DFT results

Compound  Case  Method  Remark  Shortest bond length Al-O [Å]  Longest bond length Al-O [Å]  Bond length Al-O (to the adsorbate) [Å]
amorphous Al<sub>2</sub>O<sub>3</sub> with a surface OH density of 7.2 nm⁻²  surface Al atom (bonded to 5 O, and to O of the adsorbate; 1.9 Å below the adsorbate-free surface's top heavy atom) beside intact adsorbed Si(OEt)4, coverage 0.45 per nm²  r2SCAN+rVV10  one small patch, and a learned potential made the glass; the surface is metastable, as it has a lower form  1.82  2.16  2.03